Calculated properties

[MACE-MPA-0 (machine-learned potential)] As2LiSb (space group I-42d): bulk modulus = 37 GPa
[GGA-PBEsol] 2H-GaP: bulk modulus = 85 GPa; vs measured: GaP (F-43m): bulk modulus 91.43 GPa
[SevenNet-l3i5+D3(BJ) (machine-learned potential)] GeHg3O4 (space group P1): bulk modulus = 38 GPa
[MACE-MPA-0 (machine-learned potential)] AuCl2IKRb3 (space group Pm): bulk modulus = 14 GPa
[GGA-PBEsol] AlN2Zr (space group I41/amd): bulk modulus = 253 GPa
[PET-OMAD-S (machine-learned potential)] Ti6C3N2 (space group C2/m): bulk modulus = 210 GPa
[GGA-PBEsol] CdLi2Se2SnTe2 (space group C2): bulk modulus = 31 GPa
[PET-OMAD-S (machine-learned potential)] Al2HF5 (space group C2): bulk modulus = 42 GPa
[GGA-PBEsol] ordered Hg0.6Zn0.4S (space group Imm2): bulk modulus = 67 GPa
[HSE] Ir3NiSi2 (space group P-4m2): bulk modulus = 253 GPa
[rVV10] MoPtS6Sn (space group Cm): bulk modulus = 40 GPa
[HSE] Cu3V (space group Fm-3m): bulk modulus = 159 GPa
[PET-OMAD-S (machine-learned potential)] TaV3CN (space group Imm2): bulk modulus = 210 GPa
[DFT-LDA] BCRb (space group P63/mmc): bulk modulus = 130 GPa
[PET-OMat-S (machine-learned potential)] Al8Co3Ni (space group Pm-3m): bulk modulus = 113 GPa
[PET-OMAD-S (machine-learned potential)] TiPdSi (space group P-6m2): bulk modulus = 158 GPa
[MACE-MPA-0 (machine-learned potential)] P2TiW (space group P-3m1): bulk modulus = 256 GPa
[HSE] GeNb2SiV2 (space group P4mm): bulk modulus = 208 GPa
[GGA-PBEsol] CaTlO6Br (space group P312): bulk modulus = 89 GPa
[GGA-PBEsol] Al2CdLaZn (space group I-4m2): bulk modulus = 74 GPa
[PET-MAD-S 1.6 (machine-learned potential)] RbIn2TlSe4 (space group P-6m2): bulk modulus = 41 GPa
[GGA-PBEsol] HScTe (space group P-6m2): bulk modulus = 85 GPa
[GGA-PBEsol] As5In7P2 (space group R3m): bulk modulus = 58 GPa
[PET-OMAD-S (machine-learned potential)] PbPt5 (space group Cmmm): bulk modulus = 212 GPa